Calculated properties

Within PBEsol, the (001) face of Mo11V (Immm, orthorhombic) (19.8 Å thick film) is found to have a γ_surf of 3.1 J/m2.
Within PET-OMAD-S (machine-learned potential), In3AlSb3As (Pm) is found to have a volume per atom of 31 Å3/atom.
Within PBEsol+D3(BJ), the (001) face of rock-salt ClNa (Fm-3m, cubic) (11.2 Å thick film) is found to have a γ_surf of 0.4 J/m2. Experiment gives it a surface energy of 0.3 J/m² ((001) face, extrapolated to 0 K, cleavage or contact angle).
Within HSE06, the (010) face of CdCu2In2Se5 (Cm, monoclinic) (6.2 Å thick film) is found to have a calculated smallest valence-to-conduction band gap at the same k-point of 0.487 eV.
The (110) face of AcClS (F-43m, cubic) (7.4 Å thick film) was studied in HISS, where its calculated E_gap equals 4.2 eV.
In4SeS (C2/m) was studied in PBEsol+D3(BJ) (remark: doubtful: it includes the strain energy of another functional's geometry), where its enthalpy of formation equals -0.3 eV/atom.
The (101) face of rutile O2Sn (P42/mnm, tetragonal) (5.3 Å thick film) was studied in HSEsol, where its calculated E_gap equals 2.4 eV. In experiments on bulk O2Sn (tetragonal, P42/mnm), the band gap is 3.6 eV.
A neutral Ti monovacancy (V_{Ti}) in Al3Ir2NiTi3 (P-62m, hexagonal) (simulation box of 27 atoms) was studied in HSE06, where its electronic DOS in a window of about ±0.4 eV centered on the Fermi energy equals 0.421 states/eV per atom.